## ErZrCo2 in Fm-3m, no. 225
r2SCAN results
magnetic moment: 1.06 μ_B/atom

## TiMnIr6 in P-6m2, no. 187
PBEsol results
magnetic moment: 0.08 μ_B/atom

## CoNiCu in P3m1, no. 156
PBEsol results
magnetic moment: 0.69 μ_B/atom

## BaLaNiSbO6 in Cm, no. 8, pressurized to 8 GPa
PBE0-1/3 results
magnetic moment: 0.20 μ_B/atom

## Mn3FeNi2 in P4/mmm
OFR2 results
magnetic moment: 2.04 μ_B/atom

## Zr3Ti2VCu2 in C2, no. 5, lattice fixed to that of Zr3Ti2VPd2
PBEsol results
magnetic moment: 0.05 μ_B/atom

## Sc2NiInO6 in R3, no. 146
v2-sregTM results
magnetic moment: 0.10 μ_B/atom

## Fe2Rh5Si in Pbam, no. 55
BEEF-vdW results
magnetic moment: 1.15 μ_B/atom

## PuRu in Pm-3m, no. 221, uniaxial ε_[110] = +2.4%, ε⊥ = 0
PBEsol results
remark: doubtful
magnetic moment: 2.16 μ_B/atom

## V4Pt3Co in P4/mmm, no. 123, lattice fixed to that of V4Ru3Co
r2SCAN results
magnetic moment: 0.95 μ_B/atom

## Ti3VCo4 in P4/mmm, no. 123
r2SCAN results
magnetic moment: 0.58 μ_B/atom

## Ti2FeIrCo2Al2 in P-4m2, no. 115
r2SCAN results
remark: doubtful
magnetic moment: 0.12 μ_B/atom